Within HSE06, orthorhombic silver thioarsenate (#31) ((100) plane strained biaxially by +1%) is found to have a calculated band gap of 1.7 eV. Within HSE06, orthorhombic Hg2CdMg2Te5 (#20) is found to have a calculated band gap of 1.4 eV.